Simulation summary

Task: estimate the B3LYP-D4/C-PCM result for the fourth transition state in the aqueous cleavage of the Ti-N bond of Ti(OOH)(OH)2-NHTi(OH)3 (a cluster model of titanium nitride in peroxide) by H2O2 (keeping its O-O bond) (3 further explicit waters, etchant at 1 mol/L, a path on which the metal first binds the new group; at this point: Ti-N breaks) (remark: the vibrations don't confirm a saddle).
Answer: Ti-N distance (bond to the leaving group) 3.243 Å and magnitude of the imaginary frequency 21 cm-1

Task: estimate the PW6B95-D3(BJ) on a saddle from the learned potential OrbMol-v2 result for the bimolecular gas-phase insertion step SiF2 + RuCl4 → Ru(SiClF2)Cl3 (remark: not checked against measurements; DFT didn't confirm this saddle; a ground state's spin is unsure).
Answer: transition-state electronic energy relative to the separated reactants (singlet path) -15.6 kJ/mol

Q: What does HSE06-D3(BJ)//r2SCAN+rVV10 give for the ligand transfer F* + GaCl3 → Cl* + GaFCl2, which hands Cl to a top Al atom (originally bonded to 3 O and 3 F) on F-terminated α-Al2O3(0001) (15.3 F/nm²) (lateral cell area of 1.37 nm²) (remark: r2SCAN+rVV10 missed its lab check on barriers; a surface atom is also pulled from its site)?
A: The activation barrier (from the adsorbed state) is 2.25 eV, the transition-state energy (relative to the separated reactants) is 1.74 eV and the reverse barrier (from the adsorbed products) is 0.15 eV.

Q: What does r2SCAN+rVV10 give for single Sr atom on freestanding 1T-TiS2 monolayer with one S vacancy in the top S layer (adatom site after deposition from below)?
A: The Bader charge of Sr is 1.57 e and the shortest Sr-S distance is 2.73 Å.

Q: What does r2SCAN+rVV10 give for the ligand transfer F* + Al(CH3)3 → CH3* + AlF(CH3)2, which hands CH3 to a top Hf atom (originally bonded to 5 F and 3 O; already with 2 CH3 in place of as many F) on fluorine-terminated m-HfO2(-111) with a F surface density of 18.3 nm⁻² (lateral cell area of 1.31 nm²) (remark: the saddle covers only part of the step; the starting surface has a lower form; the surface is metastable, as it has a lower form)?
A: The C-Hf distance at the transition state (a bond that the reaction forms) is 2.73 Å, the Al-F distance at the transition state (a bond that the reaction forms) is 1.91 Å, the Al-C distance at the transition state (a bond that the reaction breaks) is 2.06 Å, the F-Hf distance at the transition state (a bond that the reaction breaks, shorter of two) is 2.04 Å, the F-Hf distance at the transition state (a bond that the reaction breaks, longer of two) is 3.33 Å and the lower bound on the transition state's imaginary frequency is 56 cm-1.

Q: What does r²SCAN give for the magnesium-hydrogen pair (Mg_Ga–H_i) in zinc blende gallium(III) phosphide (charge 0, Cs symmetry, atom: the defect's Mg, with 1 H and 3 P as neighbours) (remark: the cell may be too small)?
A: The on-site force constant (stiffest axis, with all other atoms held) is 11.8 eV/Å², the on-site force constant (middle axis, with all other atoms held) is 10.6 eV/Å² and the on-site force constant (softest axis, with all other atoms held) is 3.15 eV/Å².

Task: estimate the HSE06 on r2SCAN geometries result for an In atom (bonded to 5 O; 3.65 Å from the defect) at interstitial H (charge -1; as a hydroxyl; nearest metals In at 2.8 Å, In at 2.9 Å, Ga at 2.9 Å, In at 3.0 Å and In at 3.1 Å) in amorphous In-Ga oxide (In:Ga = 2:1) (remark: such values missed their lab check, which had only other elements; a learned potential made the glass; metals trap two of the electrons, and in HSE06 such forms are almost never as stable as charge +1; includes a lasting rearrangement of the glass).
Answer: quadrupole coupling C_Q of ¹¹⁵In 272 MHz

Task: estimate the DD-PBE0 on HSE06 geometries result for the nitrogen-nitrogen pair (N_O–N_O) in rock salt magnesia (charge +3, spin 1/2, about C2v symmetry, nucleus: O with 6 Mg at 2.09 to 2.12 Å, 2.83 Å from the atom with the most spin).
Answer: isotropic ¹⁷O hyperfine coupling a 0.79 MHz, axial ¹⁷O hyperfine coupling b (A∥ = a + 2b) 0.10 MHz, quadrupole coupling eQVzz/h of ¹⁷O -0.41 MHz and net spin on the atom (in its Voronoi cell) -0.001 electrons

Q: What does rev-vdW-DF2 give for Hf-doped Mo(100) (one substitutional dopant, site 3.0 Å below the surface) (remark: this method missed its lab check on pure metals)?
A: The substitution energy (Hf taken from solid Hf, Mo returned to solid Mo) is -0.50 eV and the segregation energy (from the like site 4.6 Å deep, negative if this site is favored) is -0.41 eV.

Q: What does HSE give for the hafnium-hydrogen pair (Hf_Si–H_i) in α-quartz silicon dioxide (energetically preferred configuration in each charge state) (remark: not checked against measurements)?
A: The relaxation volume (charge -1, Fermi level at the valence band top) is 29.4 Å³, the relaxation volume (charge -1, Fermi level at the conduction band bottom) is 12.5 Å³, the slope of the formation energy with tensile biaxial strain in the (001) plane (charge -1, Fermi level at the valence band top) is -89 meV/%, the slope of the formation energy with tensile strain under uniaxial stress along [100] (charge -1, Fermi level at the valence band top, minimum over orientations) is -73 meV/% and the slope of the formation energy with tensile strain under uniaxial stress along [100] (charge -1, Fermi level at the valence band top, maximum over orientations) is -9 meV/%.

Q: What does r2SCAN ΔSCF on r2SCAN+rVV10 geometries give for an N atom (in N2, which has no bond to the surface; bonded to N; one of 2 alike) of reacted N2O (split into N2 (with no bond to the surface) and O (on Si)) on adsorbate-free (100) surface of Si0.5Ge0.5 with p(2×2)-ordered tilted dimers (surface coverage 0.82 nm⁻²) (remark: not checked against measurements; one random arrangement of the alloy; other products may be lower; less sure, as electrons probably drifted into a level that the hole pulls down; a charge-transfer final state, so the main line may lie higher)?
A: The core-level N 1s binding-energy shift (relative to N bonded to N in gaseous N2O) is -2.60 eV and the final-state (screening) part of the N 1s shift (relative to N bonded to N in gaseous N2O) is -2.87 eV.

Task: estimate the GGA-PBEsol result for an atomic Cl adsorbate on the (111)-oriented surface of cobalt metal (#225) (Cl* on the fcc site in the middle of the terrace (CN = 3 to terrace Co), one adsorbate per 7.3 Å step length, non-reconstructed (332) vicinal slab, 11.3 Å terraces, close-packed B-step with a triangular microfacet) (remark: converged only to about 0.04 eV).
Answer: change in the work function from the clean surface's -0.13 eV

Q: What does HSE give for interstitial H near the interface of SiO2 on GaN(1-100) (0.1 Å into the amorphous SiO2 from interface 1, bonded to 1 N at charge +1, bonded to 1 N at charge -1) (remark: one site in one model; the H stays a proton, with its electrons on the stack's own atoms; its depth differs with its charge; this method missed its lab check)?
A: The transition level above valence band of GaN (+1/0) is 2.90 eV, the transition level below conduction band of GaN (+1/0) is 0.31 eV, the transition level above valence band of amorphous SiO2 (+1/0) is 3.80 eV and the transition level below conduction band of amorphous SiO2 (+1/0) is 3.67 eV.

Task: estimate the RPBE result for Hf at the Mo/TiN coincidence phase boundary, (110) plane of Mo against the Ti-terminated (111) plane of TiN (one impurity atom per 0.98 nm², near-coincidence match of 14:13 surface cells, in-plane rotation 0.8°, misfit accommodated by straining TiN 0.2% and -2.7%) (remark: not checked against measurements; an idealized interface, with no sites tried inside the TiN).
Answer: segregation energy from a substitutional site in bulk Mo (negative if bound) (most stable site) 0.16 eV

Q: What does HSE06 on r2SCAN geometries give for an In atom (bonded to 5 O; 3.14 Å from the defect) at interstitial H (charge -1; as H on metal; nearest metals Zn at 1.7 Å, Zn at 1.8 Å, Zn at 2.9 Å, Zn at 2.9 Å and In at 3.1 Å) in amorphous In-Ga-Zn-O (In:Ga:Zn = 5:1:6) (remark: such values missed their lab check, which had only other elements; a learned potential made the glass; usually not the lowest form at this charge)?
A: The quadrupole coupling C_Q of ¹¹⁵In is 209 MHz.

Task: estimate the r²SCAN result for tantalum-site chromium (Cr_Ta) in Ta4N3 (#139) (defect rock-salt structure with ordered vacancies, lowest of the crystallographically distinct sites).
Answer: Bader charge of Cr 1.22 e, magnetic moment of Cr 2.51 μB, relaxation volume -2.5 Å³ and shortest Cr-N distance 2.11 Å

Task: estimate the HSE result for a Si dangling bond (backed by two Si and one O) with added F near the interface of Al-doped HfO2/SiO2 on Si(001) (distance from interface 4 0.5 Å, within Si, underside (001) face adjoining SiO2) (remark: one site in one model; the site was built around H, so may be tight; a lower structure may be missing; not checked against measurements).
Answer: passivation reaction energy (negative if exothermic) exchanging atoms with F2 molecules (Fermi level at mid-gap of Si) -5.45 eV and passivation reaction energy (negative if exothermic) from HF, releasing 1/2 H2 (Fermi level at mid-gap of Si) -2.54 eV

Q: What does r2SCAN ΔSCF on r2SCAN+rVV10 geometries give for an N atom (in C9H24N3Zr; bonded to 2 C and Zr) of the adsorbed product of the step Zr(NEtMe)4 → Zr(NEtMe)3* + NEtMe* on bare TiN(100) (coverage 0.86 per nm²) (remark: its lab check passed, but had no case like this; the product may have lower forms; the hole is probably overscreened in this small cell)?
A: The core-level N 1s binding energy (from the Fermi level, calibrated to one measured line) is 398.85 eV, the core-level N 1s binding-energy shift (relative to the substrate's own line) is 1.63 eV and the final-state (screening) part of the N 1s shift (relative to the substrate's own line) is 1.18 eV.

Q: What does optB88-vdW give for Sb2Te3 (R-3m) (tetradymite structure)?
A: The lattice constant a is 4.349 Å and the lattice constant c is 30.834 Å.

Task: estimate the RPBE//r2SCAN+rVV10 result for the reaction HF(g) → F(surface) + 1/2 H2(g) on rhodium (100) surface, bare before adsorption, with 10.5 × 10¹⁴ F atoms/cm² adsorbed (lateral cell area of 1.15 nm²) (remark: r2SCAN+rVV10 missed its lab check).
Answer: mean reaction energy (from zero up to this coverage) 0.44 eV

Task: estimate the HSE06 on r2SCAN geometries result for a Ga atom (bonded to 4 O and 1 H; to 4 O without the defect; 1.79 Å from the defect) at interstitial H (charge -1; as H on metal; nearest metals Zn at 1.6 Å, Ga at 1.8 Å, Ga at 2.9 Å, Zn at 3.1 Å and Zn at 3.2 Å) in amorphous Ga-Zn oxide (Ga:Zn = 2:1) (remark: such values missed their lab check; a learned potential made the glass; usually not the lowest form at this charge; the sign means little, as η is near 1).
Answer: quadrupole coupling C_Q of ⁷¹Ga 11.5 MHz

Q: What does PBEsol ΔSCF on r2SCAN+rVV10 geometries give for a C atom (in C12H30MoN4; bonded to 3 H and N; one of 4 alike) of reacted Mo(NtBu)2(NMe2)2 (split into C10H24MoN3 (on W) and C2H6N (on W)) on bare W(110) (coverage 0.67 per nm²) (remark: its lab check passed, but had no case like this; other products may be lower)?
A: The core-level C 1s binding energy (from the Fermi level, calibrated to one measured line) is 285.13 eV.

Q: What does r2SCAN+rVV10 give for the etch step *OH + *OH → *O + H2O(g) (H2O forming from OH and a neighbouring OH; once the site has reacted with 2 HCl) on bare rutile SnO2(110) slab (periodic slab with a lateral area of 1.29 nm²) (remark: sensitive to the slab's thickness; the initial surface may have a lower form)?
A: The theoretical gap of the thin slab with its surface states (before the step) is 1.45 eV.

Q: What does PBEsol on r2SCAN geometries give for vacancy-mediated migration of gallium in iridium dioxide (#136) (Ir sublattice, paired with V_Ir, rich limits at the elemental references or the onset of spontaneous vacancy formation, other compounds not considered) (remark: the same calculation in r2SCAN missed its lab check; diffusion in real samples may be far faster)?
A: The activation energy of diffusion with equilibrium vacancies (Ir-rich) is 7.75 eV and the activation energy of diffusion with equilibrium vacancies (O-rich) is 5.09 eV.

Task: estimate the HSE06//r2SCAN+rVV10 result for the reaction 2 N(surface) + 3/2 O2(g) → 3 O(surface) + N2(g) on initially bare GaN(10-10), after replacing 2 N by 3 O at 6.1 places per nm² (0.99 nm² cell) (remark: not checked against measurements).
Answer: mean reaction energy (from zero up to this coverage) -8.23 eV

Task: estimate the LAK on r2SCAN geometries result for β-Ga2O3 (space group C2/m) doped with 3.2×10²¹ cm⁻³ Ta (8.33% substitution on the Ga sublattice) (neutral dopant in a periodic supercell, site coordinated by 6 O, undoped r2SCAN lattice parameters, Cs site symmetry, without SOC) (remark: the same calculation in HSE06 missed its lab check; dopant states pin the Fermi level, so the carrier count is an estimate).
Answer: optical effective mass along a (undoped host with as many electrons in rigid bands) 0.531 m_e, optical effective mass along b (undoped host with as many electrons in rigid bands) 0.505 m_e and optical effective mass normal to a and b (undoped host with as many electrons in rigid bands) 0.506 m_e

Q: What does LAK on r2SCAN geometries give for an O atom (bonded to 3 Ga; 3.58 Å from the defect) at an O vacancy holding one H (charge +1; as H on metal; the missing O was bonded to 3 Ga; nearest metals Ga at 1.9 Å, Ga at 2.2 Å, Ga at 2.5 Å, Ga at 3.4 Å and Ga at 3.4 Å) in a-In-Ga-O (cation ratio In:Ga = 1:5) (remark: such values missed their lab check; a learned potential made the glass; includes a lasting rearrangement of the glass)?
A: The quadrupole coupling C_Q of ¹⁷O is 4.10 MHz.

Q: What does HSE06 on r2SCAN geometries give for an O atom (bonded to 3 In and 1 Ga; 3.85 Å from the defect) at an O vacancy holding two H (charge +2; as one H on metal and a hydroxyl; the missing O was bonded to 3 In; nearest metals In at 2.1 Å, In at 2.1 Å, In at 2.2 Å, In at 3.0 Å and In at 3.5 Å) in amorphous In-Ga-Zn oxide (In:Ga:Zn = 4:1:1) (remark: such values missed their lab check; a learned potential made the glass; the structure isn't a minimum in HSE06)?
A: The quadrupole coupling C_Q of ¹⁷O is -2.14 MHz.

Task: estimate the ωB97M-V/SMD//B3LYP-D4 result for the first transition state (TS1) along the pathway by which H3PO4 breaks the Ga–O bond of Ga(OH)2(H2O)-OGa(OH)2(H2O) (a cluster representing Ga2O3) in water (3 further explicit waters, etchant at 1 mol/L, a path on which the metal first binds the new group; at this point: Ga-O forms).
Answer: Ga-O Wiberg bond order (forming bond) 0.21

Task: estimate the ωB97M-V/SMD//B3LYP-D4 result for the aqueous cleavage of the Si-C bond of SiF3-CH2CH2SiH3 (a cluster model of SiC or SiCO) by F⁻ (3 further explicit waters, etchant at 1 mol/L, associative path) (remark: this method missed its lab check).
Answer: electronic energy of the reactant complex relative to the separated reactants -24.9 kJ/mol, electronic energy of the first transition state relative to the separated reactants (Si-F forms and Si-O forms) 21.2 kJ/mol, electronic energy of the intermediate relative to the separated reactants (adduct) -62.2 kJ/mol, electronic energy of the second transition state relative to the separated reactants (Si-C breaks and H transfer) 50.1 kJ/mol and electronic energy of the product complex relative to the separated reactants -184.3 kJ/mol

Q: What does r²SCAN give for the silicon-vacancy pair (Si_Al–Va_La) in rhombohedral lanthanum aluminum oxide (#167) (charge state -2) (remark: such values missed their lab check, which had only other elements)?
A: The initial-state La 3d binding-energy shift from the perfect crystal (mean over 2 atoms 4.1 Å from the defect's centre) is -0.30 eV.

Task: estimate the r2SCAN on r2SCAN+rVV10 geometries result for a vacuum-separated ZrO2 (111) slab containing 6 cation layers and constructed from the monoclinic structure (space group P21/c) (bare, doped with 2 N for O and 1 O vacancy per 49 Å² cell, dopants in the outermost cation layer) (remark: the same calculation in r2SCAN+rVV10 missed its lab check).
Answer: segregation energy from the film's middle (negative if favorable) -0.531 eV per N